First-principles data

r²SCAN run on Ga4 Hf1 Ni2 Sc1 (Amm2, #38) finished: resistivity times mean free path along worst axis = 54.4 ×10⁻¹⁶ Ω m²
r²SCAN run on ordered SrMg₂Sn₀.₅Ge₁.₅ (P-4m2, #115) finished: reflectance (450 nm) = 52 %, reflectance (550 nm) = 43 %, reflectance (633 nm) = 39 %, reflectance (650 nm) = 38 %